* NbOF (#14), ISPIN = 1: r2SCAN formation energy -2.62 eV atom⁻¹